Crystal	Space group	System	Theory	Remark	Result
m-ZrO2(-111) surface, modified from bare by replacing O with 2 F (0.8 nm⁻²)	-	recoil ejection of ZrF from the surface, collective outward surface-normal recoil of 21.11 eV on ZrF with its co-shared ligands, 5 Zr-O, 1 Zr-F and 1 F-Zr substrate bonds, Zr 1.15 Å below the highest atom, 1.33 nm² cell, 0 K, one trajectory, ejecta = kicked atoms and ligands that came along, less those that separated	r2SCAN molecular dynamics	may be off, as the trajectory didn't conserve energy well	kinetic energy of the departing fragment along the normal (at 8.81 fs) 19.20 eV; kinetic energy of the departing fragment along the normal (at 18.42 fs) 15.69 eV; kinetic energy of the departing fragment along the normal (at 29.01 fs) 11.84 eV; kinetic energy of the departing fragment along the normal (at 39.51 fs) 8.44 eV; kinetic energy of the departing fragment along the normal (at 55.5 fs) 4.20 eV; kinetic energy of the departing fragment along the normal (at 75.87 fs) 2.46 eV
shorted FeCAP made of (001)-oriented Pca21 Hf0.5Zr0.5O2 and (111)-oriented, tantalum-terminated TaN electrodes	-	NaCl-type TaN strained onto a cation-ordered film of 8 cation planes, sharp-interface monodomain model, polarization relative to the cubic CaF₂-type structure	RPBE on r2SCAN+rVV10 geometries	not checked against measurements; an electrode reconstructed	out-of-plane electric field in the film (negative if it opposes the polarization) 4.5 MV/cm
CuAl2	#140	pair made of a nitrogen interstitial defect and the copper vacancy (N_i–V_Cu)	PBEsol + defect scattering theory	not checked against measurements	residual resistivity in the dilute limit (averaged over directions) 12.1 μΩ cm per at.%
amorphous mixed oxide of indium, gallium and zinc in the atomic proportions 1:3:6	-	Ga atom (neighbours O at 1.80, 1.83 and 1.84 Å; H at 1.74 Å; nearest metal Zn at 2.93 Å; 1.74 Å from the defect) at an O vacancy holding one H (charge 0; as H on metal; the missing O was bonded to 2 Ga and 2 Zn; nearest metals Zn at 2.0 Å, Zn at 2.1 Å, Ga at 2.1 Å, Ga at 2.3 Å and Zn at 3.1 Å)	HSE06 on r2SCAN geometries	a learned potential made the glass; this form is never the stable one in HSE06	net s spin on the atom (in its PAW sphere) 0.003 electrons; net p spin on the atom (in its PAW sphere) 0.008 electrons; net d spin on the atom (in its PAW sphere) 0.002 electrons
BPSG (Si28B6P4O75 model, Si:B:P = 14:3:2)	-	reaction B-O + CH3OH → B-OCH3 + H-O of one molecule with one B-O bond, one 1.38 Å B–O bond chosen for a low transition state, attacked B bonded to 3 O, leaving O bonded to 1 B and 1 Si at 127° to the bond, at the transition state	r2SCAN+rVV10	the glass is a bond-switching model	Bader charge of the attacked B 2.42 e; Bader charge of the leaving O -1.52 e; Bader charge of the molecule's O -1.33 e; Bader charge of the transferred H 0.64 e
rhombohedral YOF	-	nitrogen at the oxygen position (N_O)	r2SCAN with HSE06 band edges	a charge may not be stable; an unsure finite-size correction; the carriers may be the host's own; the host's gap may be too narrow; this method missed its lab check	transition level above valence band (+5/+4) 0.17 eV; transition level below conduction band (+5/+4) 6.47 eV
polar o-Hf0.5Zr0.5O2 with 6.25% of the cations replaced by Sn	-	(111) thin film, in-plane biaxial strain 0%, one Hf15Zr15Sn2O64 quasirandom supercell, homogeneous ferroelectric switching along the polar/spacer layer-exchange path	r²SCAN	the same calculation in r2SCAN+rVV10 missed its lab check; another path to the same state is lower; real films switch at far lower fields	intrinsic coercive field from the path's steepest slope (forward) 10.4 MV/cm; intrinsic coercive field from the path's steepest slope (backward) 10.1 MV/cm
gas-phase ion-pair formation e⁻ + Ga(OH)(Me-amd)2 → Ga(Me-amd)2⁺ + OH⁻ + e⁻	-	Me-amd: N,N'-dimethylacetamidinato	r2SCAN-D4//ωB97X-D3(BJ)	not checked against measurements	thermochemical threshold energy at 0 K 7.11 eV
uncovered Pt(111) surface	-	reaction TiCl3* → TiCl2* + Cl* (further dissociation; following TiCl4 → TiCl3* + Cl*; the grafted Ti is bonded to three Pt of the surface), lateral cell area of 1.07 nm²	r2SCAN+rVV10	its electronic state is in doubt	zero-point correction to the reaction energy 0.00 eV
amorphous mixed oxide of indium, gallium and zinc in the atomic proportions 3:1:1	-	Ga atom (bonded to 5 O; 3.67 Å from the defect) at an O vacancy with one H 3.6 Å away (charge -1; as H on metal; the missing O was bonded to 3 In; the metals nearest to the vacant site are Ga at 1.7 Å, In at 1.7 Å, In at 2.3 Å, In at 3.1 Å and In at 3.1 Å)	HSE06 on r2SCAN geometries	such values missed their lab check; a learned potential made the glass; it may ionize in a larger cell; metals trap two of the electrons, and in HSE06 such forms are almost never as stable as charge +1; the sign means little, as η is near 1	quadrupole coupling C_Q of ⁷¹Ga 7.0 MHz
interstitial O near the interface of amorphous HfO2 on amorphous InGaZn4O7	-	0.3 Å into the amorphous HfO2 from interface 2, bonded to 1 O at charge +2, bonded to 1 Hf + 1 In + 1 Zn at charge -2	TASK	one site in one model; a metastable level in HSE06; includes a wider rearrangement of the stack; the defect moves or rebonds away from this site; not converged with the cell's size; the same calculation in HSE06 missed its lab check	transition level above valence band of amorphous InGaZn4O7 (0/-1) 1.21 eV
SiICH3 adsorbed on the TiSi2 (131) facet terminated by silicon and titanium (C54 structure, a axis shortest, c axis longest)	-	-	rev-vdW-DF2	-	net Bader charge on the adsorbate -0.33 e; work function change on adsorption (one adsorbate per 1.11 nm²) 0.00 eV; highest harmonic wavenumber of the adsorbate 3029 cm-1
(111)B-oriented GaAs with a clean 2×2 surface	-	reaction Sb2(g) → Sb2* (adsorption of a growth species), lateral cell area of 1.66 nm²	HSE06-D3(BJ)//r2SCAN+rVV10	not checked against measurements; a bond of the slab itself opens	adsorption energy (negative if bound) -2.23 eV
rupture of the silicon–carbon bond of the low-k organosilicate model compound Si(OH)3-CH3 by HF in an aqueous medium	-	1 extra explicit H2O, etchant concentration 1 mol/L, stepwise via adduct	LC-ωPBE-D3(BJ)/SMD//B3LYP-D4	this method missed its lab check	Gibbs energy barrier at 25 °C (largest rise from the reactants or any minimum reached first) 168.7 kJ/mol; log10 of the Eyring rate per bond in s⁻¹ (25 °C, 1 mol/L of etchant) -16.8
a-SiBCN containing 8 at.% H (Si28B24N54C8H10 cell)	-	reaction B-C + HBr → B-Br + H-C of one molecule with one B-C bond, one representative reaction site, r(B–C) = 1.57 Å, first shell of attacked B: 2 N + 1 C, of leaving C: 2 B + 2 Si, at 108°, 113° and 114° from the C–B bond	r2SCAN+rVV10	not checked against measurements; the glass is a bond-switching model; this glass's gap and easiest reactions may be those of defects	energy of the molecule beside the bond before it reacts (relative to the free gas and the empty glass) 2.20 eV
AlMe2(OiPr) adsorbed on chlorinated monoclinic HfO2(-111), with 2.3 terminal Cl and 6.9 bridging Cl per nm²	-	coverage 0.76 per nm², intact	r2SCAN+rVV10	-	shortest bond from adsorbate Al to surface Cl 2.46 Å; largest change in Al-O bond length on adsorption 0.060 Å; largest change in Al-C bond length on adsorption 0.022 Å; largest change in C-O bond length on adsorption 0.010 Å
amorphous InGaZnO4	-	reaction Ga-O + NH3 → Ga-NH2 + H-O of one molecule with one Ga-O bond, at one 1.84 Å bond picked as typical, with the attacked Ga bonded to 4 O, and the leaving O to 2 Ga and 1 Zn at angles of 115° and 122° to the bond	rev-vdW-DF2 on r2SCAN+rVV10 geometries	not checked against measurements; a learned potential made the glass; other bonds change too; the search is unsure in glasses with a metal; includes a lasting rearrangement of the glass	energy of the molecule beside the bond before it reacts (relative to the free gas and the empty glass) 1.43 eV
bulk GaAs (F-43m) in which 3.12% of the gallium sites are occupied by mercury (impurity density 6.9×10²⁰ cm⁻³)	-	periodically repeated neutral dopants, lattice constants fixed at the undoped r2SCAN values, no SOC	r²SCAN	not checked against measurements	Fermi level below the valence band edge 0.203 eV; Fermi level below the conduction band edge 1.023 eV
[Ge(C6H5O)(OH)3(H2O)] in water	-	trigonal bipyramidal, singlet, ligand bound by 1 phenolic O; ligand, in any protonation state: phenolate	ωB97M-V/SMD//B3LYP-D4 with no outer waters	-	intrinsic atomic orbital charge on Ge 1.74 e; intrinsic atomic orbital charge on the phenolate ligand -0.54 e; intrinsic atomic orbital charge on the water ligand 0.17 e; mean intrinsic atomic orbital charge per hydroxide ligand -0.46 e; intrinsic atomic orbital charge on the most positive H 0.436 e
reaction Mo(acac)3(g) + 3/2 CH3CH(CH3)OH(g) → Mo(s) + 3/2 CH3C(CH3)O(g) + 6 C2H4(g) + 3 CO2(g)	-	acac: acetylacetonate	optB88-vdW//rev-vdW-DF2	this method missed its lab check, putting depositions too far uphill	electronic reaction energy 5.70 eV; reaction free energy with each gas at 1 bar (200 °C) -0.95 eV; reaction free energy with each gas at 1 bar (300 °C) -2.20 eV; reaction free energy with each gas at 1 bar (400 °C) -3.44 eV
reaction IrCl(CO)3* + Si* → Ir(CO)3* + SiCl* on Si-terminated IrSi(011) (axes b < a < c) precovered with 7.6 Si per nm²	-	lateral cell area: 1.57 nm²	harmonic transition-state theory on optB88-vdW//rev-vdW-DF2	the same calculation in rev-vdW-DF2 missed its lab check on clean surfaces' barriers; an adsorbed state may be short-lived; it may split as it lands; the path may rise further; only an estimate, as no saddle converged; may be too fast, as any rise to the separated fragments isn't counted	log10 of the forward rate constant in s⁻¹ (200 °C, per site at unit coverages) 3.8; log10 of the forward rate constant in s⁻¹ (300 °C, per site at unit coverages) 5.3; log10 of the forward rate constant in s⁻¹ (400 °C, per site at unit coverages) 6.4
tungsten on the gallium site with added hydrogen near the interface of a-HfO2 on a-InGaZnO4	-	depth in a-InGaZnO4 = 6.1 Å, relative to interface 1	HSE06	one site in one model	net spin moment (charge state +4) 0.00 μB
wurtzite GaN with 12.5% Li and 25% Hf on the cation sublattice	-	σ = 0, Ga30Hf12Li6N48 SQS (one configuration), homogeneous P reversal, wurtzite → h-BN-like → inverted wurtzite	r2SCAN+rVV10	-	mean travel of the anions relative to the cations 1.113 Å; effective charge of an anion over its travel -3.02 e
adsorbed P monomer on the clean (001) surface of beta-Mo2N	-	-	r2SCAN+rVV10	not checked against measurements; the slab's magnetism may be an artefact	adsorption energy from the free atom (negative if bound) -5.884 eV
ZrSSe/PtSe2 heterobilayer (ZrSSe on top, ordered S-Zr-Se from the bottom) under interlayer sliding from AbC AcB to AbC BaC stacking	-	stacking notation starts at the bottom, capitals mark anions, common in-plane lattice imposed on the layers	rev-vdW-DF2	not checked against measurements	lattice constant 3.713 Å; change in the electrostatic potential step (vacuum above minus below) -110.0 mV; switchable 2D polarization (half the magnitude of the change in the vertical dipole per area) 0.487 pC/m
a 2-atom Re cluster on Cu(111)	-	lowest flat-lying form	r2SCAN+rVV10	-	shortest Re-Re distance within the cluster 2.19 Å; shortest distance to a surface Cu atom 2.47 Å; net Bader charge on the cluster 0.16 e; net Hirshfeld spin moment on the cluster 0.0 μB; adhesion energy against the free cluster frozen in this shape (positive if bound) 5.80 eV
AuAl	#11	rearranged defect that replaces one Au with N, cell_angle_beta 92	LAK + defect scattering theory	not checked against measurements; less reliable, as a host atom has left its site	residual resistivity in the dilute limit (averaged over directions) 26.6 μΩ cm per at.%
elementary step SiHCl3* → SiHCl2* + Cl* on NiSi(111) (Ni/Si termination, CO precoverage 8.6 nm⁻²)	-	lateral cell area: 1.16 nm²	rev-vdW-DF2	not checked against measurements; the surface itself rearranges; the layer rearranges into a higher form than its reference, and a lower one may exist	reaction energy (each species adsorbed separately) -0.09 eV
amorphous Ga2O3	-	Ga atom (neighbours O at 1.90, 1.93 and 1.99 Å; H at 1.51 Å; nearest metal Ga at 2.94 Å; 1.51 Å from the defect) at an O vacancy holding one H (charge +1; as H on metal; the missing O was bonded to 3 Ga; nearest metals Ga at 1.6 Å, Ga at 2.8 Å, Ga at 3.0 Å, Ga at 3.1 Å and Ga at 3.3 Å)	r2SCAN ΔSCF	not checked against measurements; a learned potential made the glass; without the cell's charged background, about 0.2 eV higher per unit of positive charge	core-level Ga 2p binding-energy shift (relative to its element's mean in the defect-free film) 0.38 eV
amorphous ternary oxide containing gallium and zinc in a mole ratio of 1 to 1	-	Ga atom (bonded to 4 O; 3.17 Å from the defect) at an O vacancy holding one H (charge +1; as H on metal; the missing O was bonded to 1 Ga and 3 Zn; nearest metals Ga at 1.9 Å, Zn at 2.1 Å, Zn at 2.7 Å, Ga at 2.8 Å and Zn at 3.1 Å)	r²SCAN	not checked against measurements; a learned potential made the glass; without the cell's charged background, about 0.2 eV higher per unit of positive charge; with the core hole its sign may differ	initial-state Ga 1s binding-energy shift (relative to its element's mean in the defect-free film) 0.27 eV; initial-state Ga 1s binding-energy shift (relative to the same atom without the defect) -0.09 eV
reaction Ni(PF3)4* → Ni(PF3)3* + PF3* on the Al/Ni termination of NiAl(110) precovered by H at 11.0 per nm²	-	lateral cell area: 1.64 nm²	harmonic transition-state theory on r2SCAN+rVV10//rev-vdW-DF2	the same calculation in rev-vdW-DF2 missed its lab check on clean surfaces' barriers; may be too fast, as any rise to the separated fragments isn't counted	log10 of the forward rate constant in s⁻¹ (200 °C) -2.6; log10 of the forward rate constant in s⁻¹ (300 °C) 0.3; log10 of the forward rate constant in s⁻¹ (400 °C) 2.3; log10 of the reaction probability per collision from the gas (300 °C, if the layer doesn't block it) -11.8
amorphous ternary oxide containing indium and zinc in a mole ratio of 1 to 2	-	Zn atom (bonded to 5 O; 3.01 Å from the defect) at an O vacancy holding one H (charge -1; as H on metal; the missing O was bonded to 3 In and 2 Zn; nearest metals In at 1.8 Å, Zn at 2.1 Å, In at 2.3 Å, In at 2.8 Å and Zn at 2.9 Å)	HSE06 on r2SCAN geometries	such values missed their lab check; a learned potential made the glass; it may ionize in a larger cell; metals trap two of the electrons, and in HSE06 such forms are almost never as stable as charge +1	quadrupole coupling C_Q of ⁶⁷Zn -9.8 MHz